DFT results

According to DFT-PBEsol, a two-dimensional structure of GaTe has an EA of 3.82 eV.
According to DFT (LDA), a two-dimensional structure of SnGeSe₂ (remark: doubtful) has an EA of 3.51 eV.
At the DFT (LDA) level, a two-dimensional structure of GaInSe₂ (remark: doubtful) shows an EA of 4.81 eV.
According to r2SCAN+rVV10, a sheet of Bi5SbTe9 (+1% biaxial strain in its plane) has an EA of 4.45 eV.
At the revPBE+D3(BJ) level, a two-dimensional structure of InTe shows an EA of 3.66 eV.
At the RPBE level, a two-dimensional structure of Sn₄S₃Se (ε_biax = +2.25% in plane) shows an EA of 3.10 eV.
According to PW91, a two-dimensional structure of Sn₃SrO₄ (remark: doubtful) has an EA of 1.32 eV.
At the HSE06@PBE level, a sheet of WMoS2Te2 (+1% biaxial strain in its plane) shows an EA of 3.65 eV.
At the HSE06@PBE level, a two-dimensional structure of In₂PBr (ε_biax = +1.2% in plane) shows an EA of 5.30 eV.
According to HSE06@PBE, a two-dimensional structure of LaOBiS₂ (ε_biax = +0.8% in plane) has an EA of 4.27 eV.
According to HSE06@PBE, a two-dimensional structure of MoWSe₃Te (ε_xx = +1.5%, other strain components zero, x ∥ shortest lattice vector) (remark: doubtful) has an EA of 3.56 eV.
According to DFT-r2SCAN, a sheet of AlBSb2 has an EA of 4.09 eV.
At the DFT-PBE level, a two-dimensional structure of GaInTe₂ (remark: doubtful) shows an EA of 4.12 eV.
At the DFT-PBEsol level, a two-dimensional structure of MoWS₄ (uniaxially strained in-plane by +1%, normal to a shortest lattice vector) shows an EA of 4.06 eV.
According to PW91, a two-dimensional structure of PbBrI (remark: doubtful) has an EA of 3.71 eV.
According to DFT-r2SCAN, a two-dimensional structure of P₂Se₃ (uniaxially strained in-plane by +1%, normal to a shortest lattice vector) has an EA of 3.57 eV.